With r²SCAN, we obtain for Au_Hg (site 1 of 2) in Hg2GeSiAs4 (I-4) (1 in every 8 substituted) a lattice constant a of 5.947 Å, a lattice constant c of 11.12 Å, a mean distance from the doped site to its 4 nearest neighbours of 2.534 Å and a change in volume per atom of -0.867 %.

Calculations on Sn2Si5Ge7 (P1) with r²SCAN yield a lattice constant a of 4.032 Å, a lattice constant b of 9.033 Å and a lattice constant c of 9.872 Å.

With r²SCAN, we obtain for Mg2Rh2Al (P4/mbm) a lattice constant a of 6.299 Å and a lattice constant c of 4.126 Å.

With GGA-PBEsol, we obtain for Mo_Cr in CrAl5 (C2/c) (1 in every 6 substituted) a lattice constant a of 8.397 Å, a lattice constant b of 4.847 Å, a lattice constant c of 9.041 Å, a mean distance from the doped site to its 12 nearest neighbours of 2.759 Å and a change in volume per atom of 0.903 %.

Calculations on Zr3SiO8 (I-42m) with r²SCAN yield a lattice constant a of 4.966 Å and a lattice constant c of 10.46 Å.

With r²SCAN, we obtain for Ga5NAs4 (Imm2) a lattice constant a of 3.852 Å, a lattice constant b of 19.36 Å and a lattice constant c of 5.375 Å.

Calculations on Te_Se (site 2 of 2) in Ti3S4Se2 (P3m1) (1 in every 8 substituted) with r2SCAN+D3(BJ) yield a lattice constant a of 3.450 Å, a lattice constant c of 17.66 Å, a mean distance from the doped site to its 3 nearest neighbours of 2.764 Å and a change in volume per atom of 1.292 %.

With r²SCAN, we obtain for Mg_Zr in c-trizirconium tetranitride (I-43d) (1 in every 12 substituted) a lattice constant a of 6.756 Å, a mean distance from the doped site to its 8 nearest neighbours of 2.386 Å and a change in volume per atom of -0.930 %.